The Fe-Mg pair (Fe_Ga–Mg_Ga) in gallium nitride (-1 charge state, S = 5/2, symmetry close to Cs) was studied in PBEsol on HSE06 geometries, where its net unpaired spin on all iron atoms combined equals 3.81 electrons, its net unpaired spin on all gallium atoms combined equals 0.17 electrons, its net unpaired spin on all magnesium atoms combined equals 0.01 electrons and its net unpaired spin on all nitrogen atoms combined equals 1.00 electrons.
A Fe-on-Mg substitution (Fe_Mg) in magnesium oxide (charge -1, spin 3/2, about D2h symmetry) was studied in DD-PBE0 on HSE06 geometries, where its net unpaired spin on all iron atoms combined equals 2.87 electrons, its net unpaired spin on all magnesium atoms combined equals -0.01 electrons and its net unpaired spin on all oxygen atoms combined equals 0.14 electrons.